Calculated properties

At the r²SCAN level, C1 Mn1 Sc1 (space group C2/m, #12) shows a maximum spin moment within an atomic sphere of 2.17 μ_B.

At the r2SCAN+rVV10 level, Cs3NpSb2Te6 (space group C2/m) shows a maximum spin moment within an atomic sphere of 3.84 μ_B.

At the r²SCAN level, Al3 Cu2 Mn2 (space group Cmmm, #65) shows a maximum spin moment within an atomic sphere of 3.24 μ_B.

At the r²SCAN level, Fe1 Sc2 Zr1 (space group Cmcm, #63) shows a maximum spin moment within an atomic sphere of 1.98 μ_B.

At the r²SCAN level, Fe1 La2 Ra1 S5 (space group I4/mcm, #140) shows a maximum spin moment within an atomic sphere of 3.25 μ_B.

At the r²SCAN level, Cd1 Co2 Sc3 (space group P4/mmm, #123) shows a maximum spin moment within an atomic sphere of 1.33 μ_B.

At the r²SCAN level, Os2 Si2 Yb1 (space group I4/mmm, #139) shows a maximum spin moment within an atomic sphere of 0.32 μ_B.

According to r2SCAN+U, Br2 Cl4 Np1 Rb2 (space group I4/mmm, #139) has a maximum spin moment within an atomic sphere of 2.88 μ_B.